Calculated properties

Formula, Symmetry, Functional, Result
ReMo2S4SeTe, Cm, HSE06+D3(BJ), density of states within about 0.4 eV of the Fermi energy 0.397 states/eV per atom
Ti3W5, "C2, No. 5", PBEsol, lowest optical phonon frequency at Γ (imaginary shown as negative) 130.7 cm-1; λe-ph 0.461; electronic mean free path at room temperature 5.044 nm